With r2SCAN+rVV10 on rev-vdW-DF2 geometries, we obtain for an ordered monolayer of the alcohol C18H38O (R-OH → RO* + H*, R = octadecyl, H* on a surface anion) on clean wurtzite ZnO(10-10) (remark: not checked against measurements; a small difference, which magnifies errors; at one density or more, protons moved, so the layer isn't quite the equation's product) a ΔE per added molecule (2.98 → 3.98 molecules/nm², ΔE < 0 favorable) of -3.0 eV and a ΔE per added molecule (3.98 → 4.47 molecules/nm², ΔE < 0 favorable) of -3.3 eV.

Calculations on an ordered monolayer of the aminosilane C14H16F17NSi (O-H* + R-SiMe2(NMe2) → O-SiMe2R* + HNMe2, R = 1H,1H,2H,2H-perfluorodecyl) on hydroxylated rutile SnO2(110), with 4.7 terminal OH and 4.7 bridging OH per nm² with BEEF-vdW on rev-vdW-DF2 geometries (remark: not checked against measurements; sensitive to the slab's thickness; a small difference, which magnifies errors) yield a ΔE per added molecule (2.33 → 3.11 molecules/nm², ΔE < 0 favorable) of 1.2 eV.

With r2SCAN+rVV10 on rev-vdW-DF2 geometries, we obtain for an ordered monolayer of the phosphonic acid C6H6F9O3P (R-PO(OH)2 → RPO3H* + ½ H2, R = 1H,1H,2H,2H-perfluorohexyl) on bare Ir(111) (remark: not checked against measurements; a thicker slab probably binds a little more strongly; a small difference, which magnifies errors) a ΔE per added molecule (2.24 → 2.62 molecules/nm², ΔE < 0 favorable) of -2.3 eV and a ΔE per added molecule (2.62 → 3.14 molecules/nm², ΔE < 0 favorable) of -3.3 eV.

With r2SCAN+rVV10 on rev-vdW-DF2 geometries, we obtain for an ordered monolayer of the thiol C18H38S (R-SH → RS* + H*, R = octadecyl, H* on a surface anion) on bare MgO(100) (remark: not checked against measurements; a small difference, which magnifies errors; at one density or more, protons moved, so the layer isn't quite the equation's product) a ΔE per added molecule (3.25 → 3.79 molecules/nm², ΔE < 0 favorable) of -1.4 eV and a ΔE per added molecule (3.79 → 4.55 molecules/nm², ΔE < 0 favorable) of -2.8 eV.

Calculations on an ordered monolayer of the sulfonic acid C18H38O3S (R-SO3H → RSO3* + ½ H2, R = octadecyl) on bare NiAl(110) with optB88-vdW on rev-vdW-DF2 geometries (remark: not checked against measurements; a small difference, which magnifies errors) yield a ΔE per added molecule (3.46 → 4.33 molecules/nm², ΔE < 0 favorable) of -4.1 eV.

With r2SCAN+rVV10 on rev-vdW-DF2 geometries, we obtain for an ordered monolayer of the carboxylic acid C12H22O2 (R-COOH → RCOO* + ½ H2, R = undec-10-enyl) on clean Al(111) (remark: not checked against measurements; a thicker slab binds a little more weakly; a small difference, which magnifies errors) a ΔE per added molecule (3.63 → 4.15 molecules/nm², ΔE < 0 favorable) of -2.8 eV and a ΔE per added molecule (4.15 → 4.84 molecules/nm², ΔE < 0 favorable) of -2.6 eV.

Calculations on an ordered monolayer of the carboxylic acid C7HF5O2 (R-COOH → RCOO* + H*, R = pentafluorophenyl, H* on a surface anion) on bare rutile TiO2(110) with r2SCAN+rVV10 on rev-vdW-DF2 geometries (remark: not checked against measurements; sensitive to the slab's thickness; a small difference, which magnifies errors) yield a ΔE per added molecule (2.09 → 2.61 molecules/nm², ΔE < 0 favorable) of -2.0 eV and a ΔE per added molecule (2.61 → 3.49 molecules/nm², ΔE < 0 favorable) of -2.0 eV.

Calculations on an ordered monolayer of the thiol C18H38S (R-SH → RS* + H*, R = octadecyl, H* on a surface anion) on bare RuO2(110) with BEEF-vdW on rev-vdW-DF2 geometries (remark: not checked against measurements; r2SCAN+rVV10's magnetism here may be an artefact; a small difference, which magnifies errors; at one density or more, without spin, though the layer may be magnetic) yield a ΔE per added molecule (2.55 → 3.40 molecules/nm², ΔE < 0 favorable) of -2.3 eV and a ΔE per added molecule (3.40 → 5.10 molecules/nm², ΔE < 0 favorable) of -2.2 eV.

Calculations on an ordered monolayer of the amine C4H11N (R-NH2 → RNH2*, R = butyl) on bare tetragonal SrTiO3(001), TiO2-ended with BEEF-vdW on rev-vdW-DF2 geometries (remark: not checked against measurements; a small difference, which magnifies errors) yield a ΔE per added molecule (3.30 → 4.95 molecules/nm², ΔE < 0 favorable) of -0.8 eV.

Calculations on an ordered monolayer of the thiol C7H8S (R-SH → RS* + H*, R = benzyl, H* on a surface anion) on pristine α-Al2O3(0001) with BEEF-vdW on rev-vdW-DF2 geometries (remark: not checked against measurements; a small difference, which magnifies errors) yield a ΔE per added molecule (2.56 → 3.41 molecules/nm², ΔE < 0 favorable) of -0.9 eV and a ΔE per added molecule (3.41 → 5.11 molecules/nm², ΔE < 0 favorable) of -1.0 eV.

With BEEF-vdW on rev-vdW-DF2 geometries, we obtain for an ordered monolayer of the phosphonic acid C10H6F17O3P (R-PO(OH)2 → RPO3H* + ½ H2, R = 1H,1H,2H,2H-perfluorodecyl) on pristine Ta-terminated θ-TaN (0001) surface (remark: not checked against measurements; the uncoated surface has a lower, rebuilt form; a small difference, which magnifies errors; at one density or more, a packing that reacted further is lower, so the layer may not last) a ΔE per added molecule (2.69 → 3.36 molecules/nm², ΔE < 0 favorable) of -2.9 eV.

With rev-vdW-DF2, we obtain for an ordered monolayer of the amine C12H27N (R-NH2 → RNH2*, R = dodecyl) on clean Ag(111) (remark: not checked against measurements; a small difference, which magnifies errors) a ΔE per added molecule (3.97 → 4.63 molecules/nm², ΔE < 0 favorable) of -1.2 eV.